compound	case	functional	remark	adsorption energy (negative if bound) [eV]
AlMeCl2 adsorbed on α-cristobalite SiO2(101) with 2.4 OSiMe3 and 2.4 OH per nm²	molecularly adsorbed at 0.61 per nm²	r²SCAN+rVV10	not checked against measurements; distant slab atoms move, so it may depend on the cell's size; one of several forms of this termination; counts from the monomer, though the vapour can be largely dimers	-1.42